Calculated properties

Sc2InAl3N6 (space group Pm) | PBEsol | energy of formation: -1.2 eV per atom
TiRhCu (space group C2/c) | SG4 | energy of formation: -0.5 eV per atom
ordered Mg0.2Cd0.8Te (space group R3m) | LDA | energy of formation: -0.5 eV per atom
BaYAgTe3 (space group Cmcm) | PET-OMAD-S+D3(BJ) (machine-learned potential) | energy of formation: -1.3 eV per atom
Hf2BiN (space group P6_3/mmc) | PBEsol | energy of formation: -0.9 eV per atom
Sr2Ni2In5Sn (space group C2) | HSE06 | energy of formation: -0.4 eV per atom
Zn4S3Te (space group R3m) | vdW-DF2 | energy of formation: -0.8 eV per atom
Ba2Cu2STe2 (space group C2/m) | PBEsol | energy of formation: -1.1 eV per atom